ErCuSn (space group F-43m) by WC -> magnetic moment 0.89 μB/atom
In (space group Fm-3m) by PBEsol -> lattice constant a 4.673 Å, density 7.474 g/cm³, mean distance to the nearest neighbour 3.304 Å [measured: In (face-centred tetragonal, I4/mmm): density = 7.3 g/cm³ (293 K)]
tetragonal TaTe₄ (space group P4/mcc) by PBEsol (remark: doubtful: differences from other cells or methods may come from unequal k-meshes, smearings or other settings) -> shear modulus (Hill average) 20.89 GPa, Young's modulus (Hill average) 53.16 GPa, elastic constant C11 85.76 GPa, elastic constant C12 20.41 GPa, elastic constant C13 12.26 GPa, elastic constant C33 88.67 GPa
monoclinic CoPtNi₂Si₄ (space group P2₁/m), (001) biaxial strain, ε = -1.6% by LDA (VWN) -> calculated band gap 0.00 eV
rhombohedral VCr₂AlO₆ (space group R3), biaxially strained by +2% in the (0001) plane, cell otherwise fixed by HSEsol (remark: not the ground state) -> largest spin moment on one atom 2.544 μB
monoclinic Cs₂NiP₂O₇ (space group Cc) by PBE+U -> volume 19.7 Å³/atom
tetragonal Pb₂GaNbO₆ (space group P4/mmm) by PBEsol -> volume 12.5 Å³/atom
orthorhombic Ca₂ZrSnO₆ (space group Amm2) by LAK (remark: doubtful: it includes the strain energy of another functional's geometry) -> formation energy -2.97 eV/atom
tetragonal WO₃ (space group P4/ncc) by PBE (remark: doubtful) -> hole mass (harmonic mean over directions) 2.337 m_e
WSSe (space group Cm), +3% uniaxial strain along [010] by PBE+D3(BJ) -> longest distance from S to its first shell of neighbours 2.431 Å, mean transverse strain -0.629 %
trigonal In₂PAs (space group P3m1) by GFN1-xTB (tight binding) -> shear modulus (Hill average) 19.56 GPa, Young's modulus (Hill average) 52.97 GPa, elastic constant C11 88.34 GPa, elastic constant C12 48.93 GPa, elastic constant C13 40.57 GPa, elastic constant C33 109.4 GPa
tetragonal AlCu (space group P4/mmm) by EAM (force field) (remark: doubtful: it relaxed to a cell whose proportions differ from the given one's by over 8%) -> lowest optical phonon at the zone centre (negative if imaginary) 253.7 cm⁻¹
monoclinic GeSiO₄ (space group P2₁) by PBE0@PBE -> calculated band gap 6.88 eV
Sn3GeO8 (space group Pmm2) by BLYP+D3 (remark: doubtful: it includes the strain energy of another functional's geometry) -> formation energy -1.52 eV/atom
MnZnAl4Te8 (space group C2), +1% biaxial strain in the (001) plane, other dimensions held by PBEsol -> largest spin moment on one atom 4.112 μB, energy relative to the unstrained cell 1.412 meV/atom, mean in-plane stress, positive in tension 0.735 GPa
tetragonal Hf₂ZrSiO₈ (space group I4̄m2) by PBEsol -> hole mass (harmonic mean over directions) 2.671 m_e
rhombohedral ScZnGaO₄ (space group R3m), using the ScZnInO₄ cell parameters by PBEsol -> hole mass (harmonic mean over directions) 0.661 m_e
tetragonal In₂GaAlP₄ (space group P4̄m2) by B3PW91 -> calculated smallest direct gap 2.440 eV
GaAl2Sb2As (space group Cm) by PBEsol -> hole mass (harmonic mean over directions) 0.125 m_e
rock salt TiN by PBE (remark: without LO-TO splitting) -> highest zone-center phonon 507 cm-1
tetragonal LaCuOS (space group P4/nmm), -1.5% axial strain in the [110] direction by r²SCAN -> calculated band gap 1.94 eV [measured: unstrained LaCuOS (tetragonal, P4/nmm): band gap = 3.14 eV (direct)]
monoclinic Pt₃NiGe₂Si₂ (space group Pm) by PBEsol -> formation energy -0.58 eV/atom
monoclinic GaAlN₂O₈ (space group C2), (001) biaxial strain, ε = -0.8% by PBE -> volume 11.0 Å³/atom
triclinic Sn₂SiGeO₈ (space group P1), (010) biaxial strain, ε = +0.8% by PBEsol -> volume 18.3 Å³/atom
fcc Ni by PBE -> bulk modulus 193 GPa [measured: bulk modulus = 180 GPa (fcc, approximate value)]
tetragonal InGaAl₂N₄ (space group P4̄2m) by PBE -> calculated band gap 1.94 eV
trigonal Y₂LuScO₆ (space group P3m1) by PBE -> electron effective mass 1.40 m_e
tetragonal Sr₅Cd₄Al (space group P4/mmm) by SevenNet-l3i5 (machine-learned potential) -> shear modulus (Hill average) 13.53 GPa, Young's modulus (Hill average) 34.27 GPa, elastic constant C11 37.38 GPa, elastic constant C12 17.60 GPa, elastic constant C13 17.79 GPa, elastic constant C33 38.89 GPa
tetragonal CaSrZr₂O₆ (space group P4/mmm), at 20 GPa by r²SCAN -> calculated band gap 4.11 eV
alpha-MoSi2 (space group I4/mmm), +2.4% uniaxial strain along [001], other dimensions held by PBEsol -> density of states within about 0.2 eV of the Fermi level 0.108 states/eV per atom
monoclinic Ga₃Al₂As₂Sb₃ (space group Cm) by r2SCAN+rVV10 (remark: doubtful: it includes the strain energy of another functional's geometry) -> formation energy -0.31 eV/atom
rhombohedral GaAlO₃ (space group R32) by SevenNet-0 (machine-learned potential) -> formation energy -2.44 eV/atom